Task: estimate the HSE result for cubic CuGaGe (F-43m).
Answer: elastic constant C44 33.31 GPa, Poisson's ratio (Hill average) 0.365, longitudinal speed of sound in a polycrystal 4.183 km/s, transverse speed of sound in a polycrystal 1.929 km/s and elastic Debye temperature 253.7 K

Q: What does r²SCAN give for tetragonal ScZr3Ge2 (P-4m2)?
A: The density of states within about 0.2 eV of the Fermi level is 0.725 states/eV per atom, the Drude plasma energy (mean over directions) is 3.317 eV, the Drude plasma energy (in the basal plane) is 3.731 eV, the Drude plasma energy (along c) is 2.272 eV, the resistivity times mean free path, ρλ (mean over directions) is 15.60 10⁻¹⁶ Ω m² and the resistivity times mean free path, ρλ (in the basal plane) is 12.63 10⁻¹⁶ Ω m².

Task: estimate the r²SCAN result for CdCuOS (P4/nmm).
Answer: volume 16.2 Å³/atom

Task: estimate the SOGGA11 result for monoclinic Na2YBiSe4 (P2/m).
Answer: energy of formation -1.18 eV/atom

Q: What does HSE give for monoclinic MgCuF4 (P2_1/c) (in the MgAgF4 lattice)?
A: The net moment is 0.17 μB/atom.

Q: What does r²SCAN give for cubic WRu2Li (Fm-3m) (in the WRu2Zn lattice)?
A: The mean distance to the nearest neighbour is 2.632 Å and the mean distance from the Li site to its 8 nearest neighbours is 2.632 Å.

Task: estimate the GGA-PBEsol result for trigonal Ta2W3V4 (P-3m1).
Answer: lowest optical phonon at the zone centre (negative if imaginary) 101.6 cm⁻¹, resistivity from phonons at 300 K (in the basal plane) 13.24 μΩ cm, resistivity from phonons at 300 K (along c) 14.29 μΩ cm, electron-phonon coupling constant λ 0.628 and electrons' mean free path at 300 K 4.704 nm

Q: What does PBEsol+SOC give for orthorhombic CrMo2Pd6Zn3 (Cmmm) (remark: not the ground state)?
A: The theoretical band gap is 0.00 eV.

Q: What does PBEsol+DMFT give for hexagonal Sc6RhP2 (P-62m)?
A: The theoretical band gap is 0.00 eV.

Q: What does PET-OMAD-S (machine-learned potential) give for gamma-magnesium orthogermanate (+3% strain applied along the [001] axis)?
A: The energy relative to the unstrained cell is 5.815 meV/atom and the uniaxial stress, positive in tension is 6.033 GPa.

Task: estimate the LDA (VWN) result for Mg2Cd3Se5 (R-3m) (on the lattice of Mg2Cd3S5) (remark: doubtful: the gap is so narrow that the bands may be crossed or inverted).
Answer: theoretical smallest direct gap 0.595 eV

Task: estimate the GAM result for TlPN2 (Fd-3m).
Answer: Poisson's ratio (Hill average) 0.241, longitudinal speed of sound in a polycrystal 6.326 km/s, transverse speed of sound in a polycrystal 3.696 km/s and elastic Debye temperature 514.2 K

Task: estimate the HSE03 result for rhombohedral Pt3Se2 (R32).
Answer: density of states within about 0.2 eV of the Fermi level 0.358 states/eV per atom

Q: What does r2SCAN+D3(BJ) give for monoclinic methane (C2/c) (at p = 8 GPa) (remark: without LO-TO splitting)?
A: The top optical phonon is 3262 cm-1.

Task: estimate the rev-vdW-DF2 result for monoclinic Ba2AlTe4 (P2_1/m).
Answer: volume 37.1 Å³/atom

Q: What does r2SCAN+D3(BJ)-ATM give for tetragonal Ag2PS4 (I-42m)?
A: The energy of formation is -0.25 eV/atom.

Task: estimate the GGA-PBEsol result for monoclinic RbKAgP (P2_1/m).
Answer: mean electron mass 0.34 m_e

Q: What does GGA-PBEsol give for Ti4C2SSe (P-6m2)?
A: The density of states within about 0.2 eV of the Fermi level is 0.266 states/eV per atom, the shear modulus (Hill average) is 138.4 GPa, the Young's modulus (Hill average) is 332.8 GPa, the elastic constant C11 is 343.3 GPa, the elastic constant C12 is 96.98 GPa and the elastic constant C13 is 109.2 GPa.

Q: What does optB88-vdW give for tetragonal Ti8Pd (I4/mmm)?
A: The density of states within about 0.2 eV of the Fermi level is 1.724 states/eV per atom.

Task: estimate the GFN1-xTB (tight binding) result for hexagonal ordered Ge0.5Si0.5C (P-6m2) (remark: doubtful: it relaxed to a cell whose proportions differ from the given one's by over 8%).
Answer: theoretical band gap 2.03 eV

Q: What does r2SCAN+D3(BJ)-ATM give for tetragonal NaAgCdGeSe4 (I-4) (remark: doubtful)?
A: The mean electronic relative permittivity is 6.202 and the long-wavelength refractive index (mean over directions) is 2.490.

Task: estimate the r2SCAN+rVV10 result for ottemannite Sn2S3 (Pnma).
Answer: lowest optical phonon at the zone centre (negative if imaginary) 33.04 cm⁻¹

Task: estimate the PET-OMAD-S (machine-learned potential) result for AgAl (P4/nmm).
Answer: highest zone-centre vibration of the computed cell 311.3 cm⁻¹

Q: What does GGA-PBEsol give for trigonal Ag2LiRhH6 (P-3m1)?
A: The mean electronic relative permittivity is 5.200 and the long-wavelength refractive index (mean over directions) is 2.280.

Task: estimate the HSE result for ScLaCuGa (F-43m).
Answer: elastic constant C44 30.20 GPa, Poisson's ratio (Hill average) 0.308, longitudinal speed of sound in a polycrystal 4.243 km/s, transverse speed of sound in a polycrystal 2.233 km/s and elastic Debye temperature 263.7 K

Q: What does GGA-PBEsol give for orthorhombic Ti4C3 (Cmmm)?
A: The density of states within about 0.2 eV of the Fermi level is 0.427 states/eV per atom.

Q: What does HSE give for tetragonal BePbSb2 (I-42d)?
A: The volume is 29.0 Å³/atom.

Task: estimate the r²SCAN result for rhombohedral Li2AgBiBr6 (R3).
Answer: hole mass (harmonic mean over directions) 1.443 m_e

Q: What does SOGGA11 give for tetragonal LiCu2SbS4 (I-4)?
A: The theoretical band gap is 0.17 eV.

Q: What does r2SCAN-L give for tetragonal CaCdGe (P4/nmm)?
A: The energy of formation is -0.48 eV/atom.

Q: What does DD-r2SCANH give for cubic PbZn3S4 (P-43m) (in the HgZn3S4 lattice)?
A: The theoretical band gap is 1.88 eV.

Task: estimate the vdW-DF result for tetragonal RuNiZn2 (P4/mmm).
Answer: energy of formation -0.10 eV/atom